DFT results

formula	system	theory	remark	harmonic wavenumber [cm-1]	harmonic wavenumber with D in place of H [cm-1]
hydroxylated (101) face of α-cristobalite SiO₂ with 4.9 OH nm⁻² present as single silanols	band of the O-H stretch of weakly hydrogen-bonded OH bonded to Hf and Si (one mode per cell) at the reacting site after the step Hf-O-H* + AlMe3 → Hf-O-AlMe2* + CH4 (earlier: HfCl4 binds at O-H and loses Cl as HCl, then H2O replaces the grafted group's Cl with OH, releasing HCl (three times)), simulation cell of 1.6 nm²	r²SCAN+rVV10	such values missed their lab check in r2SCAN+rVV10; the product may have lower forms	3634	2645